Crystal  System  Theory  Remark  QCC C_Q for Zn-67 [MHz]
amorphous InGaZnO4 with a low mass density of 5.53 g cm⁻³  Zn atom (bonded to 4 O; 3.36 Å from the defect) at an O vacancy (charge +2; the missing O was bonded to 1 In and 2 Ga; nearest metals In at 2.1 Å, Ga at 2.6 Å, Ga at 2.6 Å, In at 3.3 Å and Zn at 3.4 Å)  LAK on r2SCAN geometries  such values missed their lab check; a learned potential made the glass  21.2